- SnAuLi [P63/mmc], r2SCAN structure: DFT-r2SCAN product ρλ of resistivity and mean free path (constant mean free path, along a) 15.5 ×10⁻¹⁶ Ω m², product ρλ of resistivity and mean free path (constant mean free path, along c) 10.3 ×10⁻¹⁶ Ω m², product ρλ of resistivity and mean free path (constant mean free path, from the conductivity's mean over directions) 13.3 ×10⁻¹⁶ Ω m²
- AlPtHf [P-62m], r2SCAN structure: DFT-r2SCAN product ρλ of resistivity and mean free path (constant mean free path, along a) 26.1 ×10⁻¹⁶ Ω m², product ρλ of resistivity and mean free path (constant mean free path, along c) 8.89 ×10⁻¹⁶ Ω m², product ρλ of resistivity and mean free path (constant mean free path, from the conductivity's mean over directions) 15.9 ×10⁻¹⁶ Ω m²
- Re3As7 [Im-3m], r2SCAN structure: r²SCAN + spin-orbit coupling product ρλ of resistivity and mean free path (constant mean free path) 65.6 ×10⁻¹⁶ Ω m²
- InCu4Y [F-43m], r2SCAN structure: DFT-PBEsol (remark: its Fermi surface is small, so slight doping could change this greatly) product ρλ of resistivity and mean free path (constant mean free path) 181 ×10⁻¹⁶ Ω m²